First-principles data

With PBEsol+D3(BJ), we obtain for the tetragonal GaAl₄N₅(1 0 0) surface (space group I4̄, no. 82) (10.4 Å thick) an EA of 4.99 eV.

With LDA, we obtain for the (100) surface of TaRh2Al (space group I4/mmm) (6.1 Å film) a WF of 4.85 eV.

Calculations on the (001) surface of Ti8Zn (space group I4/mmm) (5.9 Å film) with PET-OMat-S (machine-learned potential) yield a surface formation energy of 1.57 J/m2.

Calculations on tetragonal Mg₂Sc₂Ir₄B (space group I4/mmm, no. 139) with HSE12s yield a DOS within ~0.2 eV of EF of 0.201 states/eV per atom.